Calculated properties

| Crystal | Space group | Case | Method | Reaction energy for formation from competing phases with the BEEF-vdW functional [meV per atom] |
|---|---|---|---|---|
| BaMgGeO4 | I-4 | compare: mixture | BEEF-vdW against the same mixture | 78 |